With r²SCAN, we obtain for HfTiSe$_4$ (space group C2/m, no. 12) (remark: doubtful: it includes the strain energy of another functional's geometry) an enthalpy of formation of -1.41 eV atom⁻¹.